Calculated properties

formula; symmetry; case; method; remark; surface formation energy [J/m2]; experimental value
(001)-oriented Ru2GeSi surface; P21; 14.5 Å thick; AM05; doubtful: it includes the strain energy of another functional's geometry; 2.45; -
Cd; I4/mmm; (001) surface, 7.2 Å film; WC; doubtful: it includes the strain energy of another functional's geometry; 0.91; Cd (phase not stated): mean surface energy 0.67 J/m² (573 K)
(010)-oriented zeta-Fe2N-type tungsten semicarbide surface; -; 9.1 Å thick; r2SCAN; -; 3.23; -
(010)-oriented MnP-type palladium monosilicide surface; Pnma; 3.5 Å thick; PET-OMAD-S (machine-learned potential); -; 1.46; -
CdHgSSe; R3m; (11-20) surface, 8.4 Å film; MACE-MPA-0 (machine-learned potential); -; 0.19; -
TaVC2; P4/mmm; (110) surface, 10.9 Å film; PET-OMAD-S (machine-learned potential); -; 1.42; -
(101)-oriented vanadium diantimonide surface; I4/mcm; 4.2 Å thick; PBEsol; -; 0.95; -
NiIn2; I4/mcm; (101) surface, 10.3 Å film; PBE; doubtful: it includes the strain energy of another functional's geometry; 0.61; -